Calculated properties

GeSi2 [P-3m1, no. 164], (0001) biaxial strain, ε = +2% by GW (G0W0 from PBEsol) -> computed E_gap 0.7 eV
Li2NiMn3O8 [R-3m] by DFT-HSE06 (remark: not the ground state) -> computed E_gap 2.1 eV
Cu2HfSi4Zr [P4mm, no. 99], (001) biaxial strain, ε = -1% by DFT-PBEsol -> computed E_gap 0.0 eV
VMnNiSn [F-43m], at 16 GPa by DFT-PBE -> computed E_gap 0.0 eV
GeSi [Imm2, no. 44], (001) biaxial strain, ε = -1.5% by DFT-r2SCAN -> computed E_gap 0.2 eV [observed: Si0.5Ge0.5 (alloy, amorphous): optical gap = 1.43 eV (film, hydrogenated a-Si,Ge:H, about 50 at.% Ge, magnetron sputtered, Tauc plot)]
LiNbO3-type LiO3Ta, (0001) biaxial strain, ε = -4.5% by DFT-PBEsol -> computed E_gap 3.8 eV [observed: unstrained LiO3Ta (R3c): band gap = 4.7 eV]
Nb2O5 [Pbam], +1.5% biaxial strain in the (010) plane by HSE06@PBE -> computed E_gap 4.2 eV [observed: unstrained Nb2O5 (phase not stated): band gap = 3.4 eV (approximate)]
W2SeTe3 [P-3m1] by HSE06@PBE -> computed E_gap 0.8 eV
cubic AlKO2 by DFT-PBE -> computed E_gap 3.0 eV
antiperovskite Ca3OPb by WC -> computed E_gap 0.0 eV
B3PAsSb [Imm2] by DFT-HSE06 -> computed E_gap 1.2 eV
Cu5Pt [P-3m1, no. 164] by DFT-PBEsol -> computed E_gap 0.0 eV
Cu2GaInSe4 [I-4, no. 82], ε_biax = +3% in the (001) plane, all other strains zero by DFT-PBE -> computed E_gap 0.0 eV
C2MnNb4S4 [P2/m, no. 10], under uniaxial strain of +3% in the [100] direction, other dimensions fixed by DFT-PBEsol -> computed E_gap 0.0 eV
Nb3Co2Ni2Si5 [Pmm2] by AM05 -> computed E_gap 0.0 eV
LiNaSe [P4/nmm, no. 129] by PBEsol0 -> computed E_gap 4.1 eV
CoF4Li [P21/c, no. 14], under uniaxial strain of +2% in the [100] direction, other dimensions fixed by DFT-PBE (remark: not the ground state) -> computed E_gap 0.2 eV
cinnabar-type CdTe by HSE06@PBE -> computed E_gap 0.8 eV [observed: CdTe (β, F-43m): band gap = 1.44 eV (300 K)]
ScTe [P63/mmc, no. 194], +3% uniaxial deformation along [0001] by DFT-PBEsol -> computed E_gap 0.0 eV
AlCuS2 [I-42d, no. 122], using the CuAlSe2 cell parameters by DFT-HSE06 -> computed E_gap 1.8 eV [observed: unstrained AlCuS2 (chalcopyrite, I-42d): band gap = 3.5 eV (direct)]
AsCa2CuO4 [P4/mmm, no. 123] by DFT-PBE -> computed E_gap 0.0 eV
AgCsI6Pb2 [P4/mmm, no. 123] by DFT-PBEsol -> computed E_gap 0.6 eV
CMo4N3Ti8 [P-3m1, no. 164], using the Zr8Mo4CN3 cell parameters by WC -> computed E_gap 0.0 eV
GaIn3 [Cmmm, no. 65], 2 GPa by DFT-PBEsol -> computed E_gap 0.0 eV